Q: What does r2SCAN meta-GGA give for HfTa₅Ni₆Al₆ (Cm)?
A: The K0 is 191 GPa.

Q: What does r2SCAN meta-GGA give for Ta₂Mn₃Ge (P6₃/mmc)?
A: The K0 is 180 GPa.